DFT results

According to r2SCAN+D3(BJ)-ATM, a sheet of In2Ga4Te3S3 [Cm] (1 layer) (remark: doubtful) has an ionization energy of 5.78 eV.
At the r2SCAN+rVV10 level, V2TiHf2S10 [P-3m1] shows a lattice constant a of 3.462 Å and a cell parameter along the c axis of 28.63 Å.
According to MACE-MPA-0 (machine-learned potential), Cd2Rb2OS2 [P-1] has an average volume per atom of 26.3 A^3/atom.
At the SCAN0 level, IrAsSe [P213] shows a median of the optical transition energies of 5.707 eV.
At the LDA level, In2Bi2STe5 [P2/m] shows a D(E) averaged from about 0.4 eV below to about 0.4 eV above EF of 0.433 states/eV per atom.
According to HSE06+D3, a two-dimensional (2D) nanosheet of Bi2CaS4 [R-3m] (1 layer) has a calculated direct band gap of 2.611 eV.
According to GGA-PBEsol, IrFe5(101) [P4/mmm] (10.7 Å film) has a magnetization M of 2.12 Bohr magnetons per atom.
At the GGA-PBEsol level, Sn2ZnLu [P4/nmm] shows an average volume per atom of 21.6 A^3/atom.
At the mBEEF level, In2HfSiO7 [Cm] (remark: doubtful) shows a mh* (harmonic average over directions) of 3.029 m₀.
According to LDA, gallium incorporated on the silicon sublattice (GaSi) in ZnBaSi [P63/mmc] (12.5% Ga) has a D(E) averaged from about 0.4 eV below to about 0.4 eV above EF of 0.518 states/eV per atom.
According to GGA-PBEsol, RbScTe2 [P63/mmc] has a Debye temperature derived from elastic moduli of 203.8 K.
According to HSE06, Mo2Ta5(001) [I4/mmm] (11.4 Å film) has an electron work function of 4.19 eV.